Calculated properties

| crystal | space group | case | method | remark | result |
|---|---|---|---|---|---|
| 4H-SiC | - | vanadium substituting for silicon, defects of charge +1 on quasi-cubic Si sites of the 4H lattice, mean over crystal directions, ignoring scattering by free carriers | r²SCAN + T-matrix and Boltzmann transport | this method missed its lab check on dopants that give free carriers; the defect's scattering is probably a little low | κ$_{L}$ at 300 K with 1 × 10¹⁷ defects/cm³ 428 W m⁻¹ K⁻¹; phonon thermal conductivity at 300 K and a defect density of 1 × 10¹⁸ cm⁻³ 423 W m⁻¹ K⁻¹; phononic thermal conductivity at 300 K with 1 × 10¹⁹ defects per cubic centimetre 382 W m⁻¹ K⁻¹; k$_{ph}$ (300 K, defect conc. 1e20 cm⁻³) 250 W m⁻¹ K⁻¹; lattice part of the thermal conductivity at 300 K with 1 × 10²¹ defects per cm³ 112 W m⁻¹ K⁻¹ |
| α-Al2O3 | R-3c | Cl on O's site, charge +1, no free-carrier scattering, 1e20 defects/cm³, averaged over directions | HSE06 (partly with r²SCAN force constants) + T-matrix and Boltzmann transport | the same calculation in r2SCAN missed its lab check on dopants that give free carriers; the defect's scattering is probably a little low | lattice contribution to thermal conductivity at 300 K including boundary scattering with L$_{b}$ = 20 nm 11.2 W m⁻¹ K⁻¹; lattice contribution to thermal conductivity at 300 K including boundary scattering with L$_{b}$ = 100 nm 18.2 W m⁻¹ K⁻¹; lattice contribution to thermal conductivity at 300 K including boundary scattering with L$_{b}$ = 1000 nm 27.0 W m⁻¹ K⁻¹ |
| BN | F$\bar{4}$3m, cubic | tungsten substituting for boron (W$_{B}$), defect density 1e20 cm-3, +1 charge state, 2 unpaired spins, electron-phonon scattering not included | r²SCAN + T-matrix and Boltzmann transport | this method missed its lab check on dopants that give free carriers; the defect's scattering is probably a little low; leaves out scattering by the defect's spin or reorientation | lattice contribution to thermal conductivity at 300 K including boundary scattering with L$_{b}$ = 20 nm 55.8 W m⁻¹ K⁻¹; lattice contribution to thermal conductivity at 300 K including boundary scattering with L$_{b}$ = 100 nm 135 W m⁻¹ K⁻¹; lattice contribution to thermal conductivity at 300 K including boundary scattering with L$_{b}$ = 1000 nm 221 W m⁻¹ K⁻¹ |
| ZnInGaO4 | R3m | Cr on In's site, ordered model, neutral, 3 unpaired electrons, 1e20 defects/cm³, averaged over directions | r²SCAN + T-matrix and Boltzmann transport | this method missed its lab check; leaves out scattering by the defect's spin or reorientation; the real, disordered material conducts heat much less well | lattice contribution to thermal conductivity at 300 K including boundary scattering with L$_{b}$ = 20 nm 5.42 W m⁻¹ K⁻¹; lattice contribution to thermal conductivity at 300 K including boundary scattering with L$_{b}$ = 100 nm 9.63 W m⁻¹ K⁻¹; lattice contribution to thermal conductivity at 300 K including boundary scattering with L$_{b}$ = 1000 nm 16.4 W m⁻¹ K⁻¹ |